Computed values

Within DD-RSH-CAM, a lead substitutional on dysprosium in Dy2O3 (space group Ia-3) (at the 8a Wyckoff position with 6 O nearest neighbours, average distance 2.28 Å) is found to have a minimum Pb–O interatomic distance in charge state -3 of 2.44 Å and a displacement of Pb from the lattice site in charge state -3 of 0.60 Å.